First-principles data

r2SCAN molecular dynamics predicts that one impact of a neutral 5 eV H atom on clean (100) surface of Si<sub>0.5</sub>Ge<sub>0.5</sub> with a p(2×2) arrangement of buckled dimers (incidence: normal, impact parameters: 0.80 Å (first-layer Ge) and 1.81 Å (Ge, 1.5 Å deep), slab temperature: 0 K, depth origin: topmost host atom, positive downward) (remark: one trajectory, not a mean) has a ΔE<sub>pot</sub>(t = 10.4 fs) of -1.27 eV, a ΔE<sub>pot</sub>(t = 12.3 fs) of -0.43 eV, a ΔE<sub>pot</sub>(t = 18.4 fs) of -0.96 eV, a ΔE<sub>pot</sub>(t = 23.8 fs) of -1.31 eV, a ΔE<sub>pot</sub>(t = 31.4 fs) of -1.00 eV and a ΔE<sub>pot</sub>(t = 37.5 fs) of 0.04 eV. r2SCAN molecular dynamics gives one impact of a neutral 25 eV Ar atom on fluorinated monoclinic HfO2(-111), with 18.3 F per nm², after adding 6.1 HF per nm² (perpendicular impact on a slab at 0 K, lateral offsets of 1.12 Å from H lying 2.2 Å below the uppermost host atom and 0.58 Å from O lying 2.9 Å below it, depth negative above that atom) (remark: the total energy wasn't well conserved; one trajectory, not a mean) a ΔE<sub>pot</sub>(t = 36.7 fs) of 0.93 eV, a ΔE<sub>pot</sub>(t = 42.7 fs) of 4.23 eV, a ΔE<sub>pot</sub>(t = 48.3 fs) of 7.99 eV, a ΔE<sub>pot</sub>(t = 81.4 fs) of 10.55 eV, a ΔE<sub>pot</sub>(t = 158.7 fs) of 14.33 eV and a ΔE<sub>pot</sub>(t = 224.4 fs) of 9.28 eV. r2SCAN molecular dynamics predicts that one impact of a neutral 15 eV Ar atom on F/W(110) with 14.2 F per nm² added to the bare surface (at normal incidence, aiming point 0.1 Å from the highest-lying atom (F), impact line 0.08 Å from F 1.6 Å higher than the top and 1.37 Å from W at the top, slab temperature 0 K, depths taken below the host's highest atom, negative above it) (remark: one trajectory, not a mean) has a ΔE<sub>pot</sub>(t = 75.9 fs) of 6.05 eV, a ΔE<sub>pot</sub>(t = 92.2 fs) of 7.03 eV and a ΔE<sub>pot</sub>(t = 134.7 fs) of 7.55 eV. r2SCAN molecular dynamics predicts that one impact of a neutral 15 eV Ar atom on initially bare Si(100), with buckled dimers (p(2×2)), after adding 13.5 F per nm² (incident along the normal, on a line that passes 0.72 Å from F 1.0 Å above the top and 1.81 Å from Si 0.2 Å below the top, slab at 0 K, depths below the host's highest atom, negative above it) (remark: one trajectory, not a mean) has a ΔE<sub>pot</sub>(t = 1.3 fs) of -0.01 eV, a ΔE<sub>pot</sub>(t = 8.9 fs) of 0.10 eV, a ΔE<sub>pot</sub>(t = 16.7 fs) of 1.38 eV, a ΔE<sub>pot</sub>(t = 25.5 fs) of 5.68 eV, a ΔE<sub>pot</sub>(t = 39.7 fs) of 3.90 eV and a ΔE<sub>pot</sub>(t = 55.8 fs) of 6.55 eV. r2SCAN molecular dynamics gives one impact of a neutral 50 eV Ar atom on reorganized amorphous Si<sub>3</sub>N<sub>4</sub> network with fluorine and NH present (perpendicular impact on a slab at 0 K, lateral offsets of 0.33 Å from H lying 1.0 Å below the uppermost host atom and 0.78 Å from N lying 1.8 Å below it, depth negative above that atom) (remark: one trajectory, not a mean; a learned potential made the glass) a ΔE<sub>pot</sub>(t = 0.8 fs) of -0.03 eV, a ΔE<sub>pot</sub>(t = 5 fs) of 0.07 eV, a ΔE<sub>pot</sub>(t = 9.2 fs) of 1.13 eV, a ΔE<sub>pot</sub>(t = 13.5 fs) of 6.39 eV, a ΔE<sub>pot</sub>(t = 16.9 fs) of 11.43 eV and a ΔE<sub>pot</sub>(t = 18.4 fs) of 13.50 eV. r2SCAN molecular dynamics predicts that the recoil ejection of O from the surface of unpassivated a-InGaZnO<sub>4</sub> (outward normal impulse on the oxygen atom, bound to the surface via 2 gallium neighbors and recessed 0.38 Å from the highest atom, recoil energy 7.416 eV, one trajectory in a 1.16 nm² cell at 0 K) (remark: a learned potential made the glass) has a ΔE<sub>pot</sub>(t = 5.94 fs) of 1.82 eV, a ΔE<sub>pot</sub>(t = 13.4 fs) of 4.44 eV, a ΔE<sub>pot</sub>(t = 23.64 fs) of 5.39 eV, a ΔE<sub>pot</sub>(t = 33.7 fs) of 5.80 eV, a ΔE<sub>pot</sub>(t = 49.91 fs) of 6.18 eV and a ΔE<sub>pot</sub>(t = 65.3 fs) of 6.34 eV. r2SCAN molecular dynamics gives one impact of a neutral 25 eV Xe atom on bare TiN(100) (incident along the normal, aimed at a point 0.1 Å from the highest Ti atom, on a line that passes 0.10 Å from Ti 0.2 Å below the top and 0.10 Å from N 2.2 Å below the top, slab at 0 K, depths below the host's highest atom, negative above it) (remark: one trajectory, not a mean) a ΔE<sub>pot</sub>(t = 61.8 fs) of 12.61 eV, a ΔE<sub>pot</sub>(t = 102.6 fs) of 17.79 eV, a ΔE<sub>pot</sub>(t = 157.2 fs) of 7.23 eV, a ΔE<sub>pot</sub>(t = 177 fs) of 5.93 eV, a ΔE<sub>pot</sub>(t = 196.6 fs) of 6.88 eV and a ΔE<sub>pot</sub>(t = 234.9 fs) of 6.84 eV. r2SCAN molecular dynamics predicts that one impact of a neutral 25 eV Ar atom on SiO<sub>2</sub> (α-cristobalite) (101) with 2.4 (CH3)3SiO– and 2.4 OH per nm² (along the surface normal, aiming point 0.1 Å from the uppermost Si atom, trajectory missing H 2.2 Å above the top by 0.87 Å and C 1.2 Å above the top by 1.28 Å, 0 K slab, depth d > 0 below the host's highest atom, d < 0 above it) (remark: the total energy wasn't well conserved; one trajectory, not a mean) has a ΔE<sub>pot</sub>(t = 1.2 fs) of 0.00 eV, a ΔE<sub>pot</sub>(t = 7.1 fs) of 0.07 eV, a ΔE<sub>pot</sub>(t = 13 fs) of 0.69 eV, a ΔE<sub>pot</sub>(t = 19 fs) of 2.72 eV, a ΔE<sub>pot</sub>(t = 26 fs) of 3.47 eV and a ΔE<sub>pot</sub>(t = 33.1 fs) of 6.21 eV.